- NiRu (P4/mmm, tetragonal), (110) surface plane, 9.0 Å thick layer: GGA-PBEsol surface energy 2.95 J m-2
- cubic elpasolite Rb₂KCrF₆, (110) surface plane, 12.7 Å thick layer: GGA-PBE surface energy 0.32 J m-2
- RhPt (P4/mmm, tetragonal), (101) surface plane, 11.3 Å thick layer: LDA (remark: doubtful: it includes the strain energy of another functional's geometry) surface energy 2.33 J m-2
- FePtNi₂ (P6̄m2, hexagonal), (112̄0) surface plane, 5.3 Å thick layer: SevenNet-l3i5 (machine-learned potential) surface energy 1.93 J m-2
- Co₃Ni (P4/mmm, tetragonal), (110) surface plane, 3.4 Å thick layer: MEAM (force field) surface energy 1.91 J m-2
- MgAg (R-3m), (10-10) surface, 5.2 Å film: GGA-PBE (remark: doubtful: it includes the strain energy of another functional's geometry) surface energy 0.98 J m-2
- Ag₂NiSn (P4/nmm, tetragonal), (100) surface plane, 8.3 Å thick layer: PET-OMat-S (machine-learned potential) surface energy 0.83 J m-2
- Sc₂O₃ (R3̄c, rhombohedral), (0001) surface plane, 4.8 Å thick layer: GGA-PBEsol (remark: doubtful: it includes the strain energy of another functional's geometry) surface energy 1.60 J m-2
- chalcopyrite AgGaS₂, (110) surface plane, 6.0 Å thick layer: PET-OMat-S (machine-learned potential) surface energy 0.35 J m-2
- Fe₂CoNi (I4̄m2, tetragonal), (100) surface plane, 5.3 Å thick layer: MEAM (force field) surface energy 2.32 J m-2
- Ti₂CN (P4/mmm, tetragonal), (110) surface plane, 4.2 Å thick layer: GGA-PBEsol surface energy 1.82 J m-2
- FeCo₂Pt₃ (P4/mmm, tetragonal), (110) surface plane, 7.5 Å thick layer: GGA-PBEsol surface energy 2.54 J m-2
- Ta (Im-3m), (111) surface, 10.4 Å film: GGA-PBEsol surface energy 2.98 J m-2 [measured: Ta (Im-3m): mean surface energy 2.5 J/m² (at the melting point)]
- Co₃Al₄ (C2/m, monoclinic), (001) surface plane, 13.5 Å thick layer: GGA-PBE (remark: doubtful: it includes the strain energy of another functional's geometry) surface energy 1.77 J m-2
- InGa₂P₃ (Imm2, orthorhombic), (010) surface plane, 5.9 Å thick layer: PET-MAD-S 1.6 (machine-learned potential) surface energy 0.87 J m-2
- TiNbGe₂Si₂ (C2, monoclinic), (100) surface plane, 6.5 Å thick layer: GGA-PBEsol (remark: doubtful: it includes the strain energy of another functional's geometry) surface energy 1.93 J m-2
- CoAg₂Cu (P4mm, tetragonal), (110) surface plane, 3.8 Å thick layer: MACE-MPA-0 (machine-learned potential) surface energy 1.05 J m-2
- RuIrGeSi (P4mm), (110) surface, 8.2 Å film: AM05 (remark: doubtful: it includes the strain energy of another functional's geometry) surface energy 1.44 J m-2
- wurtzite GaAs (P63mc), (11-20) surface, 6.1 Å film: GGA-PBE surface energy 0.52 J m-2 [measured: GaAs (F-43m): surface energy 0.87 J/m² ((110) face, fracture energy, fracture experiments)]
- BaFe₂S₃ (Cmcm, orthorhombic), (110) surface plane, 13.5 Å thick layer: SevenNet-l3i5 (machine-learned potential) surface energy 0.18 J m-2
- ordered Sc₀.₅Ga₀.₅N (P3m1, trigonal), (112̄0) surface plane, 8.4 Å thick layer: PET-MAD-S 1.6 (machine-learned potential) surface energy 1.50 J m-2
- CaRuO₃ (Pnma, orthorhombic), (100) surface plane, 5.5 Å thick layer: SevenNet-0 (machine-learned potential) surface energy 0.95 J m-2
- Si3GeC2 (Cc), (010) surface, 10.1 Å film: GGA-PBEsol surface energy 1.52 J m-2
- CaNiZnP₂ (I4̄m2, tetragonal), (100) surface plane, 7.7 Å thick layer: PET-OMat-S (machine-learned potential) surface energy 0.70 J m-2